r2SCAN+rVV10 run on an α-In2Se3-type monolayer of In2S3 at the transition state of uniform polarization reversal, the polar form is taken with its fourfold metal below and sixfold above, doped by two symmetric gates, carriers at 300 K, atoms held fixed (remark: not checked against measurements) finished: electronic free energy relative to its polar form with 10×10¹³ holes per cm² = 44.43 meV per 5-atom cell, electronic free energy relative to its polar form with 3×10¹³ holes per cm² = 30.37 meV per 5-atom cell, electronic free energy relative to its polar form with 1×10¹³ holes per cm² = 26.48 meV per 5-atom cell, electronic free energy relative to its polar form with no carriers = 24.63 meV per 5-atom cell, electronic free energy relative to its polar form with 1×10¹³ electrons per cm² = 26.16 meV per 5-atom cell, electronic free energy relative to its polar form with 3×10¹³ electrons per cm² = 28.98 meV per 5-atom cell